Compound, Symmetry, Case, Theory, Remark, Result
alpha-quartz silica, -, "point defect Ir_Si, charge -2, spin 1/2, about C1 symmetry, nucleus: Si with 4 O at 1.58 to 1.65 Å, 2.96 Å from the atom with the most spin", PBEsol on HSE06 geometries, -, net spin on the atom (in its Voronoi cell) 0.000 electrons
"SiH2I on δ-Ni2Si(100) in the b < a < c setting, Ni-terminated, precovered with I (5.7 nm⁻²)", -, cell cross-section 1.05 nm^2, optB88-vdW//rev-vdW-DF2, the same calculation in rev-vdW-DF2 missed its lab check on clean surfaces; an adsorbed state may be short-lived, "formation energy (against SiH4(g), HI(g) and H2(g)) -1.36 eV"
the aqueous cleavage of the Si-O bond of SiF3-OZr(OH)3 (a cluster model of a silicate of Zr) by HF with H3O⁺, -, "3 further explicit waters, etchant at 1 mol/L, its parts already together, associative path", ωB97M-V/C-PCM//B3LYP-D4, "this method missed its lab check; includes the metal's uptake of water; the metal may hold too few waters; forms with a further bridge, which can be much lower, were left out", "Gibbs energy of the reactant complex relative to the separated reactants (25 °C) -82.7 kJ/mol; Gibbs energy of the first transition state relative to the separated reactants (Si-F forms and H transfer, 25 °C) -67.3 kJ/mol; Gibbs energy of the first intermediate relative to the separated reactants (adduct, 25 °C) -93.6 kJ/mol; Gibbs energy of the second transition state relative to the separated reactants (H transfer, 25 °C) -60.1 kJ/mol; Gibbs energy of the second intermediate relative to the separated reactants (adduct, 25 °C) -72.5 kJ/mol; Gibbs energy of the third transition state relative to the separated reactants (Si-O forms, 25 °C) -70.9 kJ/mol"
β-phase Si3N4 (0001) surface with areal densities of 6.0 NH2/nm² and 6.0 NH/nm², -, "band of the less bonded N-H stretch of hydrogen-bonded NH2 bonded to Hf and Si (one mode per cell) at the reacting site before the step N-HfCl3* + N2H4 → N-HfCl2(NHNH2)* + HCl (earlier: HfCl4 binds at N-H and loses Cl as HCl), supercell cross-section 1.5 nm²", DFT-PBEsol, -, mean length of the stretching bonds 1.029 Å
CuCl bulk, F-43m, etch reaction CuCl(s) + CO(g) → CuCl(CO)(g), rev-vdW-DF2//r2SCAN+rVV10, only r2SCAN+rVV10 has a lab check's verdict, overall reaction energy per atom removed 0.08 eV
nitrogen substituting for oxygen together with added fluorine near the amorphous SiO2/amorphous InGaZnO4 interface, -, 1.3 Å into the a-InGaZnO4 from interface 1, DFT-r2SCAN, one site in one model; shallow levels aren't counted; includes a wider rearrangement of the stack; its depth differs with its charge, stable charge with the Fermi level at the VBM of amorphous InGaZnO4 6 e; stable charge with the Fermi level at the CBM of amorphous InGaZnO4 -1 e
GaAs, F-43m, "Mn on Ga's site at the As core of the perfect 60° dislocation, Burgers vector 1/2⟨110⟩, line along ⟨110⟩, glide plane (111), core structure: glide set, with a 5/7 ring and a single period, one defect per 16.0 Å of line", DFT-r2SCAN, -, "distance from Mn to its nearest atom (at the core, charge -1) 2.54 Å; Löwdin charge of Mn (at the core, charge -1) 1.10 e; Hirshfeld moment of Mn (at the core, charge -1) 4.49 μB; distance of its best site from the core's centre (charge -1) 3.8 Å; excess Voronoi volume of its best site in the clean core (charge -1) 10.9 %"
chd adsorbed on Ru(0001) precovered with 2.5 acac per nm², -, "1.59 nm² cell, acac: acetylacetonate, chd: 1,3-cyclohexadiene", RPBE//rev-vdW-DF2, the same calculation in rev-vdW-DF2 missed its lab check on clean surfaces, adsorption energy (negative if bound) 0.65 eV
H-terminated Si(111) with one H per top-layer Si atom, -, "etch step (*Si)SiF3 + F(g) → *Si• + SiF4(g) (F• breaking the last Si-Si back bond), 1.15 nm^2 surface supercell", RPBE//r2SCAN+rVV10, not checked against measurements; its electronic state is in doubt, "reaction energy (from the separated reactants to the adsorbed products, before desorption) -3.77 eV; desorption energy of the gaseous product -0.11 eV"
"an SnS-type monolayer of Pb2SSe (Pb and S above, Pb and Se below)", -, relaxed from a polar start, DFT (LDA), not checked against measurements; it has no polar well, lattice constant along the armchair axis 4.213 Å; lattice constant along the zigzag axis 4.213 Å; thickness between its outer atomic planes 2.77 Å; polar displacement of the metals along the armchair axis 0.000 Å; electrostatic potential step (vacuum above minus below) 0.079 V
product-side complex along the gas-phase abstraction path from RuF5 + CH3 to RuF4 + CH3F, -, quintet, ωB97M-V//ωB97X-D3(BJ), not checked against measurements, enthalpy at 298 K relative to the separated reactants -285.0 kJ/mol
cubic ordered Mg0.25Zn0.75Se, "P-43m, No. 215", "point defect Cu_Zn, chemically ordered alloy", DFT-r2SCAN, -, Bader charge of the Cu atom (defect charge +1) 0.60 e; Bader charge of the Cu atom (defect charge 0) 0.58 e; Bader charge of the Cu atom (defect charge -1) 0.41 e
adsorbate-free Ni(111) surface, -, "ordered monolayer of the thiol C11H25NS (R-SH → RS* + ½ H2, R = 11-aminoundecyl)", r2SCAN+rVV10 on rev-vdW-DF2 geometries, this kind of calculation missed its lab check, "packing density with the lowest energy per molecule (out of 3.85, 4.81 and 5.5) 5.50 molecules/nm²"
4H-silicon carbide, -, "S_C-Si_C pair, 4H polytype, 0 charge state, C1 symmetry", RPBE at r2SCAN's lattice, -, mean distance from Si to 4 Si neighbours (for the defect's Si) 2.150 Å
rutile titanium dioxide, -, "Ga_Ti-H_i pair, charge 0, C1 symmetry, local vibrational mode: the 2nd highest of 2, a bend or wag of H across its bond to O", DFT-r2SCAN, the perfect host has unstable modes in r2SCAN, harmonic wavenumber 1066 cm-1; harmonic wavenumber (¹⁸O in place of ¹⁶O at an O 0.98 Å from the defect's H) 1064 cm-1
zinc-blende indium arsenide, -, "point defect Pb_In, +1 charge state, 1 × 10²⁰ defects per cm³, excluding phonon scattering by free carriers", r2SCAN + T-matrix and Boltzmann transport, this method missed its lab check on dopants that give free carriers; the defect's scattering is probably a little low; the host's gap nearly or wholly closes in this functional, lattice thermal conductivity at 200 K 24.4 W/(m K); lattice thermal conductivity at 400 K 12.7 W/(m K); lattice thermal conductivity at 600 K 8.25 W/(m K)